B3LYP gives In2Ga2AlSb3As2 [Cm] (remark: doubtful: it includes the strain energy of another functional's geometry) an energy of mixing from In2Ga2AlSb5 and In2Ga2AlAs5 in the Cm structure of 16.88 meV/atom. TPSS gives In2Ga2AlSbAs4 [Cm] (remark: doubtful: it includes the strain energy of another functional's geometry) an energy of mixing from In2Ga2AlSb5 and In2Ga2AlAs5 in the Cm structure of 10.14 meV/atom.